TiV5W2 [I4/mmm] by r2SCAN+SOC -> DOS near E_F (about ±0.4 eV) 1.353 states/eV per atom
Mg₄Pt₄Zn₃In [No. 215] by HISS -> volume per atom 19 Å3/atom
YNi₂Zn₄ [No. 139], (101) surface plane, 11.7 Å film by HSE (remark: doubtful: it includes the strain energy of another functional's geometry) -> surface energy per unit area 1.5 J m⁻²
Mn3Au4 [I4/mmm], (110) surface, 7.0 Å film by GGA-PBEsol (remark: not the ground state) -> ⟨d_NN⟩ 2.666 Å, separation of the film's two opposite outermost atomic planes 4.746 Å, smallest interatomic separation 2.600 Å
In₂Al₃N₅ [No. 119], Oᵢ⁰ center, 50-atom cell, from the pure elements by GGA-PBEsol -> ΔE_f 0.4 eV
FePt₂ [No. 139], (001) surface plane, 11.3 Å film by MACE-MPA-0 (machine-learned potential) -> surface energy per unit area 1.5 J m⁻²
Zr₆CO₂ [No. 162], (101̄0) surface plane, 9.7 Å film by r2SCAN+rVV10 -> calculated band gap E_g 0.0 eV
Ca4Co3NiO4 [Fmmm] by MACE-MPA-0 (machine-learned potential) -> volume per atom 16 Å3/atom
AgS2 [Pa-3] by r2SCAN+D4 -> DOS near E_F (about ±0.4 eV) 0.430 states/eV per atom
Al2In4N5As [Cm] by MACE-MPA-0 (machine-learned potential) -> VRH shear modulus G 50.76 GPa, Young's modulus (Voigt–Reuss–Hill average) 133.4 GPa, Γ-point frequency of the computational cell's topmost phonon branch 648.0 cm⁻¹, alloy formation enthalpy from the P31m parent compounds In₆N₅As and Al₆N₅As 18.84 meV per atom, polycrystalline Poisson's ratio ν (Hill average) 0.314, empirically estimated Vickers hardness 7.665 GPa
Zr₂RuRh [No. 38] by HSE -> formation energy from the elements -0.9 eV/atom
Cs₂CuAuBr₆ [No. 139], (100) surface plane, 15.1 Å film by r²SCAN -> EA 5.3 eV
Nb₅Bi [No. 12], Sn_{Bi} center, 1 in 4 by r²SCAN -> unit-cell parameter a 4.632 Å, unit-cell parameter b 13.86 Å, c 3.533 Å, average nearest-neighbor distance at the 14-coordinate dopant site 3.105 Å, change in cell volume per atom -0.632 %
TiFePt₂ [No. 123] by r2SCAN-L (remark: doubtful) -> DOS near E_F (about ±0.4 eV) 0.520 states/eV per atom, degree of spin polarisation around E_F -72.58 %, highest spin magnetic moment among all atomic sites 2.508 μB
Nb₂TaV₂Al [No. 12] by RPA@r2SCAN -> alloy formation enthalpy from the R3̄m parent compounds Nb₂V₃Al and Nb₂Ta₃Al -3.811 meV per atom
zircon-type HfSiO₄, Sn_{Hf} center, 1 in 6 by r²SCAN -> unit-cell parameter a 6.545 Å, c 5.981 Å, average nearest-neighbor distance at the 8-coordinate dopant site 2.192 Å, change in cell volume per atom -0.050 %